Simulation summary

r2SCAN meta-GGA run on γ-platinum dibismuthide, Pb at the Bi position (site 1 of 3), 16.7% Pb substitution finished: a-axis length = 6.611 angstrom, lattice parameter c = 6.348 angstrom, average of the 3 shortest interatomic distances from the doping site = 2.800 angstrom, per-atom volume change ΔV/V0 = -0.461 %
GGA-PBEsol run on wurtzite carborundum, B at the C position, -0.75% biaxial strain in the (0001) plane, 1/18 doping finished: a-axis length = 3.052 angstrom, lattice parameter c = 5.096 angstrom, average of the 4 shortest interatomic distances from the doping site = 1.929 angstrom, per-atom volume change ΔV/V0 = 0.814 %